Calculated properties

Si(100)-2×1:Cl, with a single Cl on every dimer atom, reaction RuCp2 → Ru(C5H5)* + C5H5* (opening one of the surface's Si-Si bonds; RuCp2 = bis(cyclopentadienyl)ruthenium), at a gas pressure of 10 Pa, in a 1.18 nm² simulation cell | transition-state theory on optB88-vdW//r²SCAN+rVV10 (remark: r2SCAN+rVV10 missed its lab check on sticking probabilities; the product can fall back, so it assumes a further step that takes 1 s; with estimated vibrations) | common logarithm of the net per-site reaction rate in s⁻¹ at 150 °C, competition from other reactions ignored -44.8 | common logarithm of the net per-site reaction rate in s⁻¹ at 250 °C, competition from other reactions ignored -38.8 | common logarithm of the net per-site reaction rate in s⁻¹ at 350 °C, competition from other reactions ignored -34.7 | common logarithm of the net per-site reaction rate in s⁻¹ at 450 °C, competition from other reactions ignored -31.7
amorphous HfO2 with 6.7 OH per nm², reaction O-[C6H15Si]* + Hf(NMe2)4 → O-Hf(NMe2)3* + [C6H15Si]NMe2 (Hf(NMe2)4 = tetrakis(dimethylamido)hafnium) at a full inhibitor layer of butyl(dimethylamino)dimethylsilane (bound by SiMe2(nBu)(NMe2) + H* → SiC6H15* + C2H7N; 2.5 per nm²), 1.19 nm² cell, gas at 10 Pa | transition-state theory on optB88-vdW//r²SCAN+rVV10 (remark: not checked against measurements; from a constrained structure, not a true saddle; one patch of a glass that a learned potential made; the final products' energy is unknown; with estimated vibrations) | common logarithm of the net per-site reaction rate in s⁻¹ at 150 °C, competition from other reactions ignored -49.2 | common logarithm of the net per-site reaction rate in s⁻¹ at 250 °C, competition from other reactions ignored -41.3 | common logarithm of the net per-site reaction rate in s⁻¹ at 350 °C, competition from other reactions ignored -35.9
clean molybdenum (110) surface, reaction MoF6 → MoF4* + F* + F* at a full inhibitor layer of aniline (bound by aniline → C6H6N* + ½ H2; 2.6 per nm²), less one molecule per cell,, at a gas pressure of 10 Pa, in a 1.54 nm² simulation cell | transition-state theory on optB88-vdW//r²SCAN+rVV10 (remark: not checked against measurements; from a constrained structure, not a true saddle; with estimated vibrations) | common logarithm of the net per-site reaction rate in s⁻¹ at 250 °C, competition from other reactions ignored 4.2 | common logarithm of the net per-site reaction rate in s⁻¹ at 400 °C, competition from other reactions ignored 4.1 | common logarithm of the net per-site reaction rate in s⁻¹ at 550 °C, competition from other reactions ignored 4.1
Ru(0001) with a (2×2) overlayer of 0.25 ML O in hcp hollow sites, reaction MoCl5 → MoCl4* + Cl* at a full inhibitor layer of (dimethylamino)trimethylsilane (bound by SiMe3(NMe2) → SiC3H9* + C2H6N*; 1.1 per nm²), at a gas pressure of 10 Pa, in a 1.76 nm² simulation cell | transition-state theory on r²SCAN+rVV10 (remark: not checked against measurements; the inhibitors move aside, over an unknown barrier; the product can fall back, so it assumes a further step that takes 1 s; with estimated vibrations) | common logarithm of the net per-site reaction rate in s⁻¹ at 250 °C, competition from other reactions ignored 4.1 | common logarithm of the net per-site reaction rate in s⁻¹ at 400 °C, competition from other reactions ignored 3.8 | common logarithm of the net per-site reaction rate in s⁻¹ at 550 °C, competition from other reactions ignored 3.4
bare TiN(100), reaction [C5H9O2]* + Mo(CO)6 → [C5H9O2]Mo(CO)5* + CO at a full inhibitor layer of pivalic acid (bound by tBuCOOH → C5H9O2* + ½ H2; 3.9 per nm²), less one molecule per cell,, 1.78 nm² cell, gas at 10 Pa | transition-state theory on rev-vdW-DF2//r²SCAN+rVV10 (remark: not checked against measurements; from a constrained structure, not a true saddle; its electronic state is in doubt; the final products' energy is unknown; with estimated vibrations) | common logarithm of the net per-site reaction rate in s⁻¹ at 150 °C, competition from other reactions ignored -56.8 | common logarithm of the net per-site reaction rate in s⁻¹ at 250 °C, competition from other reactions ignored -46.3 | common logarithm of the net per-site reaction rate in s⁻¹ at 350 °C, competition from other reactions ignored -39.1
clean tungsten (110) surface, reaction Hf(NO3)4 → HfN4O12* (with its ring open) at a full inhibitor layer of acetic acid (bound by AcOH → C2H3O2* + ½ H2; 7.4 per nm²), at a gas pressure of 10 Pa, in a 1.48 nm² simulation cell | transition-state theory on rev-vdW-DF2//r²SCAN+rVV10 (remark: not checked against measurements; from a constrained structure, not a true saddle; its electronic state is in doubt; other bonds change too; the adsorbed precursor is ionized, so this holds only at about one per cell; the inhibitors move aside, over an unknown barrier; the top may be a constrained point on the way into the layer; with estimated vibrations) | common logarithm of the net per-site reaction rate in s⁻¹ at 150 °C, competition from other reactions ignored -14.3 | common logarithm of the net per-site reaction rate in s⁻¹ at 250 °C, competition from other reactions ignored -12.1 | common logarithm of the net per-site reaction rate in s⁻¹ at 350 °C, competition from other reactions ignored -10.6
Cu(100), with half a layer of Cl in fourfold hollows (c(2×2)), reaction Ru(tmm)(CO)3 → Ru(tmm)(CO)2* + CO* (and then CO leaves to the gas; Ru(tmm)(CO)3 = tricarbonyl(trimethylenemethane)ruthenium), 1.01 nm² cell, gas at 10 Pa | transition-state theory on r²SCAN+rVV10 (remark: this method missed its lab check on sticking probabilities; a higher saddle may lie on the way; an upper limit) | common logarithm of the net per-site reaction rate in s⁻¹ at 150 °C, competition from other reactions ignored -21.0 | common logarithm of the net per-site reaction rate in s⁻¹ at 250 °C, competition from other reactions ignored -17.0 | common logarithm of the net per-site reaction rate in s⁻¹ at 350 °C, competition from other reactions ignored -14.2 | common logarithm of the net per-site reaction rate in s⁻¹ at 450 °C, competition from other reactions ignored -12.2
amorphous SiO2 with 4.1×10¹⁴ OH/cm², reaction O-H* + MoCl5 → O-MoCl4* + HCl at a full inhibitor layer of (dimethylamino)dimethyl(3,3,3-trifluoropropyl)silane (bound by SiMe2(C2H4CF3)(NMe2) + H* → SiC5H10F3* + C2H7N; 2.1 per nm²), at a gas pressure of 10 Pa, in a 1.45 nm² simulation cell | transition-state theory on rev-vdW-DF2//r²SCAN+rVV10 (remark: not checked against measurements; an unconfirmed saddle; one patch of a glass that a learned potential made; the slab has a lower form; with estimated vibrations) | common logarithm of the net per-site reaction rate in s⁻¹ at 250 °C, competition from other reactions ignored -7.6 | common logarithm of the net per-site reaction rate in s⁻¹ at 400 °C, competition from other reactions ignored -6.0 | common logarithm of the net per-site reaction rate in s⁻¹ at 550 °C, competition from other reactions ignored -5.0